ordered Hf₀.₅Zr₀.₅O₂ (P2₁, No. 4), Fe interstitial, atomically ordered alloy by DD-RSH-CAM (remark: a lower state may be missing; less sure for a partly filled d or f shell; a charge may not be stable; this method missed its lab check) => transition level above valence band (+1/0) 5.48 eV, transition level below conduction band (+1/0) 1.24 eV, transition level above valence band (0/-1) 5.66 eV, transition level below conduction band (0/-1) 1.06 eV, transition level above valence band (-1/-2) 5.84 eV, transition level below conduction band (-1/-2) 0.88 eV